Calculated properties

Calculations on migration of the iron interstitial in tantalum [P42/mnm, No. 136] with r²SCAN (remark: this method missed its lab check) yield a highest transition-state energy, with the substitutional dopant as the zero of energy of 3.02 eV.